Simulation summary

formula  space group  case  theory  remark  substitution energy [eV]
orthorhombic MgB4 (magnesium boride)  Pnma, orthorhombic  Cd-on-B substitution (CdB) (4-fold site), 1 in 32  SCAN+rVV10  doubtful: it includes the strain energy of another functional's geometry  5.56